Calculated properties

Crystal & Symmetry & Functional & Result \\
\hline
BaMgAg$_{2}$Zn$_{2}$ & No. 164 & DFT (r2SCAN) & states at the Fermi level per eV per atom of its element (Ba 5d) 0.89; states at the Fermi level per eV per atom of its element (Ag 4d) 0.032; states at the Fermi level per eV per atom of its element (Zn 3d) 0.005 \\
Rb$_{2}$HPO$_{3}$ & No. 62 & r2SCAN + spin-orbit coupling & valence spin splitting 0.00 meV; valence spin splitting coefficient α 0.00 eV Å; conduction spin splitting 0.00 meV; conduction spin splitting coefficient α 0.00 eV Å \\
C8H2Ni2O6 & R3m & r2SCAN+rVV10 & energy of formation -0.59 eV/atom \\
Ca$_{4}$HoO(BO$_{3}$)$_{3}$ & No. 8 & DFT (r2SCAN) & electron mass (at 7° from c) 0.46 m_e; electron mass (along b) 0.74 m_e; electron mass (at 7° from the normal to the bc plane) 0.98 m_e \\
Au2GaBi2 & C2/m & DFT (r2SCAN) & electrons per atom (filled shells, Bi 6s) 1.9; band centre from the Fermi level (filled shells, Bi 6s) -10.92 eV; electrons per atom (filled shells, Bi 6p) 3.1; band centre from the Fermi level (filled shells, Bi 6p) -3.05 eV \\
Sc$_{2}$Ir$_{5}$GeB$_{2}$ & No. 127 & DFT (r2SCAN) & unscreened plasma energy of free electrons 3.37 eV; least unscreened plasma energy over polarisations 2.04 eV; lowest plasmon 21.82 eV; sunlight absorbed by an opaque piece 49 %; daylight through a 10 nm film 21 %; width of hyperbolic range 0.00 eV \\
LiSr3BiO6 & C2/c & DFT (r2SCAN) & volume 14.8 Å³/atom \\
Sr$_{3}$Pd$_{8}$Au & No. 166 & DFT (r2SCAN) & mean Bader charge (Sr) 1.38 e; mean Bader charge (Pd) -0.43 e; mean Bader charge (Au) -0.70 e \\
Ag$_{3}$Mg$_{2}$SbO$_{6}$ & No. 151 & r2SCAN + spin-orbit coupling & r2SCAN gap with the coupling 1.44 eV \\
CuAs$_{2}$Te & No. 12 & DFT (r2SCAN) & volume 20.7 Å³/atom \\
Ba$_{7}$Nb$_{4}$MoO$_{20}$ & No. 156 & r2SCAN shifted to the HSE06 gap & refractive index at 589 nm (across c) 2.10; refractive index at 589 nm (along c) 2.05 \\
Ti$_{2}$CoRh & No. 123 & DFT (r2SCAN) & net moment 0.40 μB/atom \\
SrSnTa$_{2}$O$_{7}$ & No. 119 & DFT (r2SCAN) & density 6.91 g/cm³ \\
RbAg$_{4}$Cu$_{3}$F$_{12}$ & No. 204 & hybrid DFT (HSE06) & computed gap of one spin 3.76 eV \\
K4As2O5 & Cm & r2SCAN shifted to the HSE06 gap & refractive index at 589 nm (at 26° from a) 1.69; refractive index at 589 nm (along b) 1.75; refractive index at 589 nm (at 35° from c) 1.77 \\
one-dimensional long-period superstructure PdCu$_{3}$ & No. 123 & DFT (r2SCAN) & interband ε2 (0.5 eV) 88; interband ε2 (0.75 eV) 58; interband ε2 (1 eV) 22; interband ε2 (1.25 eV) 25; interband ε2 (1.5 eV) 20; interband ε2 (2 eV) 15 \\